formula, case, functional, remark, result
"freestanding HfO₂ membrane with (101) faces and 8 cation layers, derived from the polar oIII polymorph (Pca2_1)", "polar c axis, coverage of 1 H₂O per 36 Å² on each face", r²SCAN+rVV10, not checked against measurements; it may have no barrier to the lower form; only metastable, "d_7,8 (cation layers numbered from the P+ surface) 1.687 Å"
a free-standing (011) film of 8 cation layers cut from antipolar orthorhombic (Pbca) Hf0.5Zr0.5O2, "indexed on a 10.0 × 5.2 × 5.1 Å cell, Hf and Zr in alternate planes, bare", r²SCAN+rVV10, not checked against measurements, interlayer separation Δz between cation planes 7 and 8 (plane 1 on the higher-vacuum-level side) 1.633 Å